compound & space group & system & method & remark & result \\
\hline
AgGa3As2S2 & P-4m2 & - & HSE06 & - & calculated band gap 1.18 eV \\
α-germanium telluride & R3m, no. 160 & (01-15) surface & r²SCAN & - & specific surface energy 0.22 J/m2 \\
monoclinic Cl$_{3}$OPr$_{2}$ & C2/m, no. 12 & - & HSE06 & 4f levels left out & calculated band gap 1.68 eV \\
Sr2OCl2 & Ibam & - & r²SCAN & - & splitting between the lowest and next conduction bands at the conduction band minimum 1.64 eV; minimum VB1–VB2 splitting over states near the VBM 0.22 eV; hole effective mass in the lightest direction 1.70 m0; abs(E$_{v}$↑ − E$_{v}$↓) 0.00 eV; energy separation to the next band at the valence band maximum 0.39 eV \\
monoclinic ordered Hg$_{0.5}$Zn$_{0.5}$SiAs$_{1.5}$P$_{0.5}$ & Pc, no. 7 & - & r2SCANh & - & static relative permittivity 14.1 \\
monoclinic NdO$_{12}$Ta$_{3}$Y$_{2}$ & C2/c, no. 15 & - & r²SCAN & - & bulk modulus B 157 GPa \\
tetragonal CsN$_{6}$TaW$_{2}$ & I4$_{1}$/a, no. 88 & - & HSE06 & - & calculated band gap 2.97 eV \\
monoclinic In$_{5}$S$_{7}$ & C2/m, no. 12 & - & r²SCAN & - & bulk modulus B 44 GPa \\
trigonal GeInSe & P-3m1, no. 164 & - & HSE06+D3 & - & E$_{f}$ -0.18 eV/atom \\
monoclinic O$_{9}$Ta$_{2}$Zr$_{2}$ & Pm, no. 6 & - & HSE06 & - & net spin moment 0.00 Bohr magnetons per atom \\
hexagonal BaO$_{6}$PbTi$_{2}$ & P6$_{3}$mc, no. 186 & - & r2SCANh & - & E$_{f}$ -2.97 eV/atom \\
orthorhombic boron monoxide (BO) & Immm, no. 71 & - & r²SCAN & with a line 85% as strong at 1349 cm⁻¹ & position of the strongest Raman peak above 50 cm⁻¹ 139 1/cm \\
monoclinic Ag$_{2}$LiS$_{3}$SbSe & Pc, no. 7 & - & at 0 K, r2SCAN & - & maximum clamped Pockels coefficient r^S 6.57 pm/V; constant-strain n³r normalised by the permittivity along the field for the most favourable direction 12.12 pm/V; maximum n³r (clamped) 110.1 pm/V \\
monoclinic AgLaTe$_{2}$ & P2$_{1}$/c, no. 14 & - & HSE06 & - & net spin moment 0.00 Bohr magnetons per atom \\
rhombohedral CuF$_{2}$Na & R-3m, no. 166 & - & the Bethe-Salpeter equation (on r2SCAN's bands) & - & S$_{1}$ exciton binding energy (BSE) 1.984 eV; energy offset ΔE of the lowest optically bright exciton from the lowest singlet state 940 meV; energy spacing from the lowest singlet exciton (S$_{1}$) to the first nondark one 940 meV; total oscillator strength f$_{tot}$ of the first bright exciton 13.05 per nm³; f$_{osc}$ (first bright exciton, optimal polarization) 19.6 per nm³; exciton singlet–triplet splitting 418.4 meV \\
orthorhombic GaSSb & Pnma, no. 62 & - & HSE06 & - & maximum phonon frequency ω$_{max}$ at Γ (HSE06, no NAC) 365 1/cm; integrated molar absorption coefficient of the strongest IR line at the HSE06 level 343 km/mol per formula unit; summed intensity of all IR-active modes per unit volume with the HSE06 hybrid functional 13.36 km/mol per Å³; fraction of the total IR intensity in the strongest line (HSE06) 34 % \\